Calculations on NaTcO3 (Pnma) (bands: r2scan, kelvin: 600) with r2SCAN+DMFT on the frontier bands at 600 K, paramagnetic yield a PM-phase bandgap Eg with the frontier bands treated in DMFT of 0.0 eV and a mass enhancement from frontier-band DMFT of 1.5.
With DFT (r2SCAN), we obtain for a neutral O vacancy in Ba3MgTiWO9 (P63mc) (O-rich) a formation energy of 5.56 eV.